Simulation summary

Compound & Symmetry & Method & CIELAB lightness L* & a* coordinate in CIELAB color space & CIELAB b* (+ yellow, − blue) & Chroma C* \\
\hline
monoclinic Pt$_5$Pd$_5$Ta$_2$ & #12 & r²SCAN & 82 & 1 & 0.00 & 1 \\